Sn monomer at a close-packed step on V(110) by r2SCAN+rVV10 (remark: this method missed its lab check on barriers; the search for paths was incomplete; the program warned about an electronic state) => barrier for descending the step by exchange, from its upper edge 0.157 eV